First-principles data

In2PAs [P-4m2] (at 1 GPa) was studied in GFN1-xTB (tight binding) (remark: without LO-TO splitting), where its top zone-centre optical mode equals 337 1/cm. tetragonal SrPbTi2O6 [I-42m, no. 121] (cell parameters taken from SrCaTi2O6) was studied in DFT (PBEsol) (remark: without LO-TO splitting), where its top zone-centre optical mode equals 848 1/cm. orthorhombic TiWAl2 [Pmmm, no. 47] was studied in EAM (force field) (remark: without LO-TO splitting), where its top zone-centre optical mode equals 280 1/cm. Within SevenNet-l3i5+D3(BJ) (machine-learned potential), trigonal Al3NP2 [P3m1, no. 156] (ε_biax = +1.5% in the (0001) plane) (remark: without LO-TO splitting) is found to have a top zone-centre optical mode of 626 1/cm. Within PET-OMat-S+D3(BJ) (machine-learned potential), Rb2SnO2 [P212121] (remark: without LO-TO splitting) is found to have a top zone-centre optical mode of 573 1/cm. AgCu2Ge [Pm] was studied in SevenNet-l3i5 (machine-learned potential) (remark: without LO-TO splitting), where its top zone-centre optical mode equals 206 1/cm. trigonal MgCdZn2Se4 [P3m1, no. 156] was studied in SevenNet-l3i5 (machine-learned potential) (remark: without LO-TO splitting), where its top zone-centre optical mode equals 283 1/cm. AlGaP2 [R3m] was studied in DFT (PBE) (remark: without LO-TO splitting), where its top zone-centre optical mode equals 426 1/cm.